Ru1 Ti1 (R3̄m)
functional: PET-OMAD-S (machine-learned potential)
incompressibility: 206 GPa